Simulation summary

We ran DFT-PBEsol on Ru4LaCaSi4 (#123) and found that its full-QHA αV/3 at 300 K (PBEsol) is 7.5 ppm/°C and its PBEsol percentage of the other modes' thermal expansion cancelled at 300 K by phonons that stiffen on expansion is 0.0 %.
When Ni2TbAs2 (#129) is calculated with DFT-PBEsol, the full-QHA αV/3 at 300 K (PBEsol) is 13.4 ppm/°C and the PBEsol percentage of the other modes' thermal expansion cancelled at 300 K by phonons that stiffen on expansion is 0.0 %.
We ran PBEsol, fully quasi-harmonic on Al3ZnSb4 (#215) and found that its full-QHA αV/3 at 300 K (PBEsol) is 4.5 ppm/°C.
When D022 Al3Ti is calculated with PBEsol, fully quasi-harmonic, the full-QHA αV/3 at 300 K (PBEsol) is 11.5 ppm/°C. As measured, Al3Ti (I4/mmm) has a linear thermal expansion coefficient of 14 10⁻⁶/K.
We ran DFT-PBEsol on Hg3RhTm4 (#123) and found that its full-QHA αV/3 at 300 K (PBEsol) is 17.8 ppm/°C and its fraction of the positive contribution to thermal expansion canceled by modes with negative Grüneisen parameters at 300 K (PBEsol) is 0.0 %.
We ran DFT-PBEsol on InPr3O (#221) and found that its full-QHA αV/3 at 300 K (PBEsol) is 10.8 ppm/°C and its absolute value of the temperature derivative of pressure at constant volume and 300 K, calculated with PBEsol is 2.41 MPa/K.
When Na2SrHgSb2 (P3m1) is calculated with DFT-PBEsol, the full-QHA αV/3 at 300 K (PBEsol) is 28.6 ppm/°C and the PBEsol percentage of the other modes' thermal expansion cancelled at 300 K by phonons that stiffen on expansion is 0.0 %.
When L12 Sn3La (#221) is calculated with PBEsol, fully quasi-harmonic, the full-QHA αV/3 at 300 K (PBEsol) is 19.5 ppm/°C. Measurements on it find a linear thermal expansion coefficient of 18.8 10⁻⁶/K (293 K).
We ran DFT-PBEsol on InRhTb (#189) and found that its full-QHA αV/3 at 300 K (PBEsol) is 11.0 ppm/°C and its fraction of the positive contribution to thermal expansion canceled by modes with negative Grüneisen parameters at 300 K (PBEsol) is 11 %.
When LiSi2P3 (#44) is calculated with PBEsol, fully quasi-harmonic, the full-QHA αV/3 at 300 K (PBEsol) is 4.5 ppm/°C.
We ran PBEsol, fully quasi-harmonic on YAlSi (P-6m2) and found that its full-QHA αV/3 at 300 K (PBEsol) is 11.9 ppm/°C.
When CaPdH2 (P4/mmm) is calculated with PBEsol, fully quasi-harmonic, the full-QHA αV/3 at 300 K (PBEsol) is 15.1 ppm/°C.
We ran PBEsol, fully quasi-harmonic on HoRu2P2 (I4/mmm) and found that its full-QHA αV/3 at 300 K (PBEsol) is 8.5 ppm/°C.
We ran DFT-PBEsol on Ho2CBi (#194) and found that its full-QHA αV/3 at 300 K (PBEsol) is 17.4 ppm/°C and its PBEsol percentage of the other modes' thermal expansion cancelled at 300 K by phonons that stiffen on expansion is 0.0 %.
We ran DFT-PBEsol on Cu2SmGe2 (#139) and found that its full-QHA αV/3 at 300 K (PBEsol) is 14.6 ppm/°C and its PBEsol percentage of the other modes' thermal expansion cancelled at 300 K by phonons that stiffen on expansion is 0.0 %.
When TiZr5 (#189) is calculated with DFT-PBEsol, the full-QHA αV/3 at 300 K (PBEsol) is 6.5 ppm/°C and the PBEsol percentage of the other modes' thermal expansion cancelled at 300 K by phonons that stiffen on expansion is 0.0 %.
When BiHgBa2 (#225) is calculated with DFT-PBEsol, the full-QHA αV/3 at 300 K (PBEsol) is 22.7 ppm/°C, the PBEsol percentage of the other modes' thermal expansion cancelled at 300 K by phonons that stiffen on expansion is 5 % and the adiabatic compression heating coefficient at 300 K calculated with PBEsol is 15.3 K/GPa.
When CuLuSi (#186) is calculated with DFT-PBEsol, the full-QHA αV/3 at 300 K (PBEsol) is 14.7 ppm/°C and the PBEsol percentage of the other modes' thermal expansion cancelled at 300 K by phonons that stiffen on expansion is 0.0 %.
When filled skutterudite Os4CaSb12 (#204) is calculated with DFT-PBEsol, the full-QHA αV/3 at 300 K (PBEsol) is 11.2 ppm/°C and the fraction of the positive contribution to thermal expansion canceled by modes with negative Grüneisen parameters at 300 K (PBEsol) is 1 %.
When Ni2NdAs2 (#129) is calculated with DFT-PBEsol, the full-QHA αV/3 at 300 K (PBEsol) is 13.2 ppm/°C and the PBEsol percentage of the other modes' thermal expansion cancelled at 300 K by phonons that stiffen on expansion is 0.0 %.
We ran PBEsol, fully quasi-harmonic on LaB2C2 (I4/mcm) and found that its full-QHA αV/3 at 300 K (PBEsol) is 5.2 ppm/°C.
When ThB6 (#221) is calculated with DFT-PBEsol, the full-QHA αV/3 at 300 K (PBEsol) is 6.0 ppm/°C and the PBEsol percentage of the other modes' thermal expansion cancelled at 300 K by phonons that stiffen on expansion is 0.0 %.
We ran PBEsol, fully quasi-harmonic on Hf2CrMgN4 (#119) and found that its full-QHA αV/3 at 300 K (PBEsol) is 8.0 ppm/°C.
We ran DFT-PBEsol on LiSnSb (R3m) and found that its full-QHA αV/3 at 300 K (PBEsol) is 35.7 ppm/°C, its PBEsol percentage of the other modes' thermal expansion cancelled at 300 K by phonons that stiffen on expansion is 6 % and its adiabatic compression heating coefficient at 300 K calculated with PBEsol is 16.2 K/GPa.
We ran PBEsol, fully quasi-harmonic on Hf4Zr4N (P3m1) and found that its full-QHA αV/3 at 300 K (PBEsol) is 6.5 ppm/°C.
We ran PBEsol, fully quasi-harmonic on PrBr3 (#176) and found that its full-QHA αV/3 at 300 K (PBEsol) is 22.5 ppm/°C.
When Zr5Si3C (#193) is calculated with DFT-PBEsol, the full-QHA αV/3 at 300 K (PBEsol) is 7.2 ppm/°C and the PBEsol percentage of the other modes' thermal expansion cancelled at 300 K by phonons that stiffen on expansion is 0.0 %.
We ran DFT-PBEsol on Ga3Si5P2 (#51) and found that its full-QHA αV/3 at 300 K (PBEsol) is 3.5 ppm/°C and its PBEsol percentage of the other modes' thermal expansion cancelled at 300 K by phonons that stiffen on expansion is 37 %.
When Ru2NdB2 (#70) is calculated with DFT-PBEsol, the full-QHA αV/3 at 300 K (PBEsol) is 5.1 ppm/°C, the PBEsol percentage of the other modes' thermal expansion cancelled at 300 K by phonons that stiffen on expansion is 2 % and the absolute value of the mean linear thermal expansion coefficient at 300 K (PBEsol) is 5.0 ppm/°C.
When ScLa3O (#221) is calculated with DFT-PBEsol, the full-QHA αV/3 at 300 K (PBEsol) is 10.5 ppm/°C, the fraction of the positive contribution to thermal expansion canceled by modes with negative Grüneisen parameters at 300 K (PBEsol) is 0.0 % and the absolute value of the temperature derivative of pressure at constant volume and 300 K, calculated with PBEsol is 1.83 MPa/K.
We ran DFT-PBEsol on Tl14CaSr (#99) and found that its full-QHA αV/3 at 300 K (PBEsol) is 42.7 ppm/°C, its PBEsol percentage of the other modes' thermal expansion cancelled at 300 K by phonons that stiffen on expansion is 0.0 % and its adiabatic compression heating coefficient at 300 K calculated with PBEsol is 18.7 K/GPa.
We ran DFT-PBEsol on BeS (#223) and found that its full-QHA αV/3 at 300 K (PBEsol) is 4.7 ppm/°C and its PBEsol percentage of the other modes' thermal expansion cancelled at 300 K by phonons that stiffen on expansion is 27 %.